Simulation summary

[harmonic transition-state theory on rev-vdW-DF2] cleavage of (CH3)2NNH2* into CH3N(CH2)NH2* and H* on the (111) face of rhodium predosed with 2.5 Me-amd per square nanometre, 1.57 nm² cell, Me-amd: N,N'-dimethylacetamidinate (remark: this method missed its lab check on clean surfaces' barriers; any barrier to entering the layer is left out; may be too fast, as any rise to the separated fragments isn't counted): log₁₀ of the reaction probability per gas-surface collision at 300 °C, without blocking by the layer = -1.4
[harmonic transition-state theory on RPBE//rev-vdW-DF2] chd* → cyclo[CH2CHCHCHCHCH]* + H* on Ru(0001) with 2.9 PF3 nm⁻² preadsorbed, 1.02 nm² cell, chd: 1,3-cyclohexadiene (remark: any barrier to entering the layer is left out; may be too fast, as any rise to the separated fragments isn't counted): log₁₀ of the reaction probability per gas-surface collision at 300 °C, without blocking by the layer = -4.4
[harmonic transition-state theory on RPBE//rev-vdW-DF2] the reaction (CH3)2NNH2* → N(CH3)2* + NH2* on Mo(110) precovered with 2.9 (CH3)3CN per nm², 1.75 nm² cell (remark: any barrier to entering the layer is left out; may be too fast, as any rise to the separated fragments isn't counted): log₁₀ of the reaction probability per gas-surface collision at 300 °C, without blocking by the layer = -21.0
[harmonic transition-state theory on r2SCAN+rVV10//rev-vdW-DF2] IrF6(ads) → IrF5(ads) + F(ads) on Ir(211) at an O precoverage of 7.3 nm⁻², periodic surface cell of 1.09 square nanometres (remark: the same calculation in rev-vdW-DF2 missed its lab check on clean surfaces' barriers; the layer rearranges into a higher form than its reference, and a lower one may exist; any barrier to entering the layer is left out; may be too fast, as any rise to the separated fragments isn't counted): log₁₀ of the reaction probability per gas-surface collision at 300 °C, without blocking by the layer = 0.0